Simulation summary

1. ordered PbSe$_{0.875}$Te$_{0.125}$ [C2/m], (100) in-plane biaxial strain of -2%: DFT-r2SCAN unit-cell parameter a 15.49 Å, lattice parameter b 8.622 Å, c-axis length 7.473 Å, crystallographic density D$_x$ 8.214 g/cc, average nearest-neighbor distance ⟨d$_{NN}$⟩ 3.072 Å, d$_{min}$(Te–first shell) 3.176 Å
2. TiMoN$_2$ [P$\bar{3}$m1], (0001) in-plane biaxial strain of +1%: DFT-PBE unit-cell parameter a 2.893 Å, c-axis length 5.543 Å, crystallographic density D$_x$ 7.103 g/cc, average nearest-neighbor distance ⟨d$_{NN}$⟩ 2.155 Å, d$_{min}$(Ti–first shell) 2.139 Å, first-shell Ti bond distance (max.) 2.139 Å
3. La$_2$CoIn$_5$Ga$_5$ [I$\bar{4}$m2]: DFT-PBE unit-cell parameter a 4.541 Å, c-axis length 30.02 Å, crystallographic density D$_x$ 6.756 g/cc, average nearest-neighbor distance ⟨d$_{NN}$⟩ 2.778 Å, d$_{min}$(In–first shell) 2.790 Å, first-shell In bond distance (max.) 3.211 Å
4. ordered Ge$_{0.25}$Si$_{0.75}$ [P$\bar{4}$m2], (001) in-plane biaxial strain of -4.5%: DFT-PBEsol unit-cell parameter a 3.713 Å, c-axis length 5.693 Å, crystallographic density D$_x$ 3.318 g/cc, average nearest-neighbor distance ⟨d$_{NN}$⟩ 2.330 Å, d$_{min}$(Si–first shell) 2.320 Å, first-shell Si bond distance (max.) 2.359 Å
5. GeSi2O6 [C222], -0.75% biaxial strain in the (001) plane: DFT-PBEsol unit-cell parameter a 5.105 Å, lattice parameter b 8.981 Å, c-axis length 5.721 Å, crystallographic density D$_x$ 2.846 g/cc, average nearest-neighbor distance ⟨d$_{NN}$⟩ 1.629 Å, ε$_{zz}$ (z normal to the (001) plane) 0.926 %
6. R-niobium pentoxide: DFT-PBE (remark: doubtful: the pseudopotential, basis or grid may have caused an error) unit-cell parameter a 12.90 Å, lattice parameter b 3.835 Å, c-axis length 4.034 Å, crystallographic density D$_x$ 4.422 g/cc, average nearest-neighbor distance ⟨d$_{NN}$⟩ 1.848 Å, d$_{min}$(Nb–first shell) 1.758 Å; vs experiment: Nb2O5 (phase not stated): density = 4.55 g/cm³
7. Gd$_3$Zn$_4$Ge$_4$ [Immm]: PBE+U unit-cell parameter a 4.334 Å, lattice parameter b 6.921 Å, c-axis length 14.60 Å
8. ZrTi3O8 [P-4m2], at 4 GPa: DFT-PBE unit-cell parameter a 3.843 Å, c-axis length 9.860 Å, crystallographic density D$_x$ 4.137 g/cc, average nearest-neighbor distance ⟨d$_{NN}$⟩ 1.968 Å, d$_{min}$(Ti–first shell) 1.954 Å, first-shell Ti bond distance (max.) 1.997 Å